{"formula": "bare (110) face of tungsten", "case": "reaction Hf(MeCp)2Me(OMe) → Hf(MeCp)2(OMe)* + Me* (Hf(MeCp)2Me(OMe) = methoxo(methyl)bis(methylcyclopentadienyl)hafnium) at a full inhibitor layer of butanal (bound by butanal → C4H7O* + ½ H2; 4.0 per nm²), 1.48 nm² supercell", "xc": "r²SCAN+rVV10", "remark": "an unconfirmed saddle", "reacting Hf-C distance at the transition state [Å]": 2.85, "reacting C-W distance at the transition state [Å]": 2.55}